{"formula": "Ni3Sn4", "sg": "C2/m", "case": "Ni3Sn4-type structure, axes b < c < a, β = 105°, in shear on (100) along [010], other stresses relaxed", "xc": "DFT-r2SCAN", "strain normal to the shear plane at 1.4% shear strain [%]": 0.0, "strain normal to the shear plane at 3.5% shear strain [%]": 0.0, "strain normal to the shear plane at 7% shear strain [%]": 0.1, "strain normal to the shear plane at 10.5% shear strain [%]": 0.1, "strain normal to the shear plane at 14% shear strain [%]": 0.2, "strain normal to the shear plane at 17.5% shear strain [%]": 0.4}
{"formula": "P on Si's site with added H near the interface of SiO2 on Si0.75Ge0.25(001) strained to Si", "case": "3.5 Å into the Si0.75Ge0.25 from interface 1", "xc": "DFT-HSE06", "remark": "one site in one model; the passivant doesn't stay bonded at the defect", "net magnetic moment (spin only) in charge state 0 [μ_B]": 0.00}
{"formula": "RuAl", "sg": "Pm-3m", "case": "randomly placed V atoms on Al sites, 2.8 per 100 lattice sites, or 6% of the Al sites", "xc": "DFT-PBEsol", "electronic density of states at the Fermi energy, N(EF) [states/(eV atom)]": 0.76}
{"formula": "InAlP2:C (P-4m2, [C] = 6.8×10²⁰ cm⁻³, 6.25% of In sites)", "case": "ordered alloy, neutral dopant supercell, cell not relaxed after doping (undoped r2SCAN lattice), m site, no spin-orbit", "xc": "LAK on r2SCAN geometries", "remark": "not checked against measurements; another form is close in energy, and other methods may prefer it", "spin-down (minority) shift on doping of the lowest branch of the split conduction band edge [eV]": -0.671, "spectral weight of the lowest component of the split conduction band minimum in the minority-spin channel [%]": 8, "ΔE_CBM (doped − undoped, 2nd-lowest sublevel, minority spin) [eV]": 0.044, "host CBM character of the second-lowest CBM-derived minority-spin level [%]": 48, "change on doping of the energy of the third-lowest level split off the conduction band edge, minority-spin channel [eV]": 0.188, "minority-spin spectral weight of the third-lowest split conduction-band-edge level [%]": 18}
{"formula": "clean Mo(110) surface", "case": "band of the C-C stretch of CH3 bonded to C (mixed with the bend of CH bonded to two C and two Mo; C-C stretch of C bonded to three C and Mo; one mode per cell) at the reacting site after the step Pt(MeCp)Me3 → Pt(MeCp)Me2* + Me*, supercell cross-section 1.1 nm²", "xc": "r2SCAN+rVV10", "remark": "not checked against measurements; other bonds also changed, which the equation doesn't show; the product may have lower forms", "IIR per cell (E ⊥ surface) [km/mol]": 0.4}
{"formula": "Sn at the coincidence interface of Ru(0001) with Ti-terminated TiN(111)", "case": "one solute atom per 1.01 nm², matched at 16:13 surface cells, rotated by 13.9°, TiN strained by 0.3% and 0.3%", "xc": "RPBE", "remark": "not checked against measurements; an idealized interface, with no sites tried inside the TiN", "E_seg at the most favorable segregation site, relative to a substitutional site in bulk Ru (negative if bound) [eV]": -0.74}
{"formula": "Ru(0001), with a quarter layer of O in hcp hollows (2×2)", "case": "band of the umbrella of CH3 bonded to Ru (one mode per cell) at the reacting site after the step Pt(MeCp)Me3 → Pt(MeCp)Me2* + Me*, supercell cross-section 1.0 nm²", "xc": "DFT-PBEsol", "remark": "not checked against measurements; the product may have lower forms", "IIR per cell (E ⊥ surface) [km/mol]": 1.0}
{"formula": "the reaction NH3* → NH2* + H* on Rh(111) precovered with 2.5 Me-amd per nm²", "case": "1.57 nm² cell, Me-amd: N,N'-dimethylacetamidinate", "xc": "optB88-vdW//rev-vdW-DF2", "remark": "the same calculation in rev-vdW-DF2 missed its lab check on clean surfaces' barriers; the clean surface's cell may differ in width", "transition-state destabilization relative to the clean surface, both energies referenced to the gas (positive = less stable) [eV]": 0.13}
{"formula": "layered hexagonal (held flat) AlN with Ca on 8.33% of the cation sites and Ti on 8.33% of the cation sites", "case": "clamped to the wurtzite phase's (0001) plane at +2% biaxial strain, one quasi-random Al40Ca4Ti4N48 cell", "xc": "DFT-r2SCAN", "remark": "not checked against measurements", "energy referenced to the wurtzite film [meV per formula unit]": 241.2}
{"formula": "Si2CN4", "sg": "Aea2", "case": "Y on Si's site", "xc": "DFT-r2SCAN", "Bader charge of the Y atom in charge state +3 [e]": 2.17, "Bader charge of the Y atom in charge state -1 [e]": 2.12}
{"formula": "ceria (CeO2)", "sg": "Fm-3m, no. 225", "case": "Pd interstitial (Pd(i))", "xc": "r2SCAN with HSE06 band edges", "remark": "a lower state may be missing", "zero-phonon line for hole capture in charge state +1 [eV]": 2.13, "Franck–Condon shift for hole capture at charge +1 [eV]": 0.83, "average phonon energy ⟨ħω⟩ for hole trapping at a defect of charge +1 [meV]": 44, "HR factor S, lower limit (h⁺ capture, charge state +1)": 18.6, "classical hole capture barrier from the configuration coordinate diagram (initial charge +1) [eV]": 0.51, "full width at half maximum of the emission band at 300 K for hole capture at charge +1 [eV]": 0.54}
{"formula": "amorphous InGaZnO_x (In/Ga/Zn molar ratio 4/1/1)", "case": "H atom (neighbours In at 1.84 Å (which has 4 O), In at 1.93 Å (5 O); nearest O at 2.61 and 2.64 Å; H at 2.09 Å) at an O vacancy holding two H (charge 0; as two H on metals; the missing O was bonded to 3 In and 1 Zn; nearest metals In at 2.2 Å, Zn at 2.2 Å, In at 2.3 Å, In at 2.5 Å and Ga at 3.2 Å)", "xc": "HSE06 on r2SCAN geometries", "remark": "such values missed their lab check, which had only other elements; a learned potential made the glass", "C_Q(²H) [MHz]": 0.049, "quadrupolar asymmetry parameter ηQ": 0.50}